Calculated properties

Al at the Σ27 (115)[1-10] symmetric tilt grain boundary in fcc Cu, substituting for Cu 2.6 Å from the boundary plane, one solute atom per 1.00 nm² by DFT-r2SCAN (remark: this method missed its lab check) => ΔE_seg (bulk Cu substitutional reference, negative = exothermic segregation) -0.01 eV